amorphous SiO$_{2}$ with 4.1 OH/nm², band of the symmetric Si-Cl stretch of Cl bonded to Si (mixed with the skeletal bend at Si bonded to C, two Cl and O; one mode per cell) at the reacting site before the step O-H* + O-Si(nPr)Cl2* → (O)2Si(nPr)Cl* + HCl (earlier: Si(nPr)Cl3 binds at O-H and loses Cl as HCl), computational cell 1.5 nm² in area | r2SCAN+rVV10 (remark: one small patch, and a learned potential made the glass) | d$_{avg}$ of the bonds involved in the stretching mode: 2.047 angstrom | bond-projected interatomic force constant in Cartesian coordinates: 14.4 eV/Å²
monoclinic HfO2 (P21/c), F on O's site next to S on O's site, charge 0, spin 1/2, on the O site with 3 Hf at a mean 2.08 Å and the O site with 3 Hf at a mean 2.08 Å, about C1 symmetry, nucleus: Hf with 5 O at 2.12 to 2.20 Å, 1 F at 2.30 Å and 1 S at 2.40 Å, with the most spin | DD-PBE0 on HSE06 geometries (remark: this charge is never the stable one) | Voronoi spin population of the atom: 0.360 electrons